compound  symmetry  method  heat of formation [eV per atom]
Ba$_{2}$Ca$_{2}$Au$_{4}$BiSb$_{3}$  Cm, monoclinic  r²SCAN  -1.0
Mg$_{4}$TaNbO$_{9}$  P3c1, trigonal  GGA-PBEsol  -2.9